DFT results

At the r2SCAN+rVV10 shifted to the HSE06 gap level, Cs4AuCl3 [Cmmm] shows an energy at which direct absorption first reaches 1 per micrometre of 4.11 eV, a computed absorption threshold measured from the band-gap energy of 0.13 eV, an energy at which direct absorption first reaches 10 per micrometre of 4.12 eV, an α at 589 nm (direct transitions only) of 0.00 per μm and an ideal solar cell efficiency η (thickness L = 0.5 μm, direct absorption) of 0.0 %.

At the r2SCAN shifted to the HSE06 gap level, kieserite-type ZnSeO4·H2O shows an energy at which direct absorption first reaches 1 per micrometre of 5.96 eV, a computed absorption threshold measured from the band-gap energy of 0.85 eV, an energy at which direct absorption first reaches 10 per micrometre of 6.54 eV, an α at 589 nm (direct transitions only) of 0.00 per μm and an ideal solar cell efficiency η (thickness L = 0.5 μm, direct absorption) of 0.0 %.

At the r2SCAN+rVV10 shifted to the HSE06 gap level, HfSnCl6 [P-31c] shows an energy at which direct absorption first reaches 1 per micrometre of 4.21 eV, a computed absorption threshold measured from the band-gap energy of 0.04 eV, an energy at which direct absorption first reaches 10 per micrometre of 4.22 eV, an α at 589 nm (direct transitions only) of 0.00 per μm and an ideal solar cell efficiency η (thickness L = 0.5 μm, direct absorption) of 0.0 %.

According to r2SCAN+U shifted to the HSE06 gap, CaCo2O4 [I41/a] has an energy at which direct absorption first reaches 1 per micrometre of 3.17 eV, a computed absorption threshold measured from the band-gap energy of 0.23 eV, an energy at which direct absorption first reaches 10 per micrometre of 3.39 eV, an α at 589 nm (direct transitions only) of 0.00 per μm and an ideal solar cell efficiency η (thickness L = 0.5 μm, direct absorption) of 3.0 %.

According to r2SCAN+rVV10 shifted to the HSE06 gap, RbPdAsS4 [I4/mcm] has an energy at which direct absorption first reaches 1 per micrometre of 3.18 eV, a computed absorption threshold measured from the band-gap energy of 0.56 eV, an energy at which direct absorption first reaches 10 per micrometre of 3.45 eV, an α at 589 nm (direct transitions only) of 0.00 per μm and an ideal solar cell efficiency η (thickness L = 0.5 μm, direct absorption) of 2.8 %.

At the r2SCAN+rVV10 shifted to the HSE06 gap level, C14H18O12S2Zn [P-1] shows an energy at which direct absorption first reaches 1 per micrometre of 3.99 eV, a computed absorption threshold measured from the band-gap energy of 0.28 eV, an energy at which direct absorption first reaches 10 per micrometre of 4.29 eV, an α at 589 nm (direct transitions only) of 0.00 per μm and an ideal solar cell efficiency η (thickness L = 0.5 μm, direct absorption) of 0.2 %.

At the r2SCAN shifted to the HSE06 gap level, Na6CuF12 [R-3] shows an energy at which direct absorption first reaches 1 per micrometre of 3.29 eV, a computed absorption threshold measured from the band-gap energy of 0.60 eV, an energy at which direct absorption first reaches 10 per micrometre of 4.21 eV, an α at 589 nm (direct transitions only) of 0.00 per μm and an ideal solar cell efficiency η (thickness L = 0.5 μm, direct absorption) of 1.7 %.

According to r2SCAN shifted to the HSE06 gap, LiNpClF4 [C2/m] has an energy at which direct absorption first reaches 1 per micrometre of 3.85 eV, a computed absorption threshold measured from the band-gap energy of 0.25 eV, an energy at which direct absorption first reaches 10 per micrometre of 5.66 eV, an α at 589 nm (direct transitions only) of 0.00 per μm and an ideal solar cell efficiency η (thickness L = 0.5 μm, direct absorption) of 0.3 %.

At the r2SCAN+rVV10 shifted to the HSE06 gap level, LiPbInCl6 [P-31c] shows an energy at which direct absorption first reaches 1 per micrometre of 4.25 eV, a computed absorption threshold measured from the band-gap energy of 0.14 eV, an energy at which direct absorption first reaches 10 per micrometre of 4.41 eV, an α at 589 nm (direct transitions only) of 0.00 per μm and an ideal solar cell efficiency η (thickness L = 0.5 μm, direct absorption) of 0.0 %.

At the r2SCAN+U shifted to the HSE06 gap level, Cs3UF7 [Cm] shows an energy at which direct absorption first reaches 1 per micrometre of 6.40 eV, a computed absorption threshold measured from the band-gap energy of 2.71 eV, an energy at which direct absorption first reaches 10 per micrometre of 7.33 eV, an α at 589 nm (direct transitions only) of 0.00 per μm and an ideal solar cell efficiency η (thickness L = 0.5 μm, direct absorption) of 0.0 %.

According to r2SCAN+rVV10 shifted to the HSE06 gap, FrBiCl14 [P1] has an energy at which direct absorption first reaches 1 per micrometre of 3.51 eV, a computed absorption threshold measured from the band-gap energy of 0.04 eV, an energy at which direct absorption first reaches 10 per micrometre of 3.66 eV, an α at 589 nm (direct transitions only) of 0.00 per μm and an ideal solar cell efficiency η (thickness L = 0.5 μm, direct absorption) of 1.2 %.

According to r2SCAN+rVV10 shifted to the HSE06 gap, C9H9Cl3 [P-1] has an energy at which direct absorption first reaches 1 per micrometre of 4.99 eV, a computed absorption threshold measured from the band-gap energy of 0.05 eV, an energy at which direct absorption first reaches 10 per micrometre of 5.02 eV, an α at 589 nm (direct transitions only) of 0.00 per μm and an ideal solar cell efficiency η (thickness L = 0.5 μm, direct absorption) of 0.0 %.

According to r2SCAN shifted to the HSE06 gap, NaCa2AcO4 [I4/mmm] has an energy at which direct absorption first reaches 1 per micrometre of 5.13 eV, a computed absorption threshold measured from the band-gap energy of 0.72 eV, an energy at which direct absorption first reaches 10 per micrometre of 5.98 eV, an α at 589 nm (direct transitions only) of 0.00 per μm and an ideal solar cell efficiency η (thickness L = 0.5 μm, direct absorption) of 0.0 %.

At the r2SCAN shifted to the HSE06 gap level, Li2MgHfO4 [I-4m2] shows an energy at which direct absorption first reaches 1 per micrometre of 6.64 eV, a computed absorption threshold measured from the band-gap energy of 1.39 eV, an energy at which direct absorption first reaches 10 per micrometre of 7.08 eV, an α at 589 nm (direct transitions only) of 0.00 per μm and an ideal solar cell efficiency η (thickness L = 0.5 μm, direct absorption) of 0.0 %.

At the r2SCAN shifted to the HSE06 gap level, Na3Rh(NO2)6 [R-3m] shows an energy at which direct absorption first reaches 1 per micrometre of 4.45 eV, a computed absorption threshold measured from the band-gap energy of 0.03 eV, an energy at which direct absorption first reaches 10 per micrometre of 4.75 eV, an α at 589 nm (direct transitions only) of 0.00 per μm and an ideal solar cell efficiency η (thickness L = 0.5 μm, direct absorption) of 0.0 %.

According to r2SCAN shifted to the HSE06 gap+SOC, Cs3Rb2NpO6 [C2/m] has an energy at which direct absorption first reaches 1 per micrometre of 3.43 eV, a computed absorption threshold measured from the band-gap energy of 0.49 eV, an energy at which direct absorption first reaches 10 per micrometre of 4.60 eV, an α at 589 nm (direct transitions only) of 0.00 per μm and an ideal solar cell efficiency η (thickness L = 0.5 μm, direct absorption) of 2.3 %.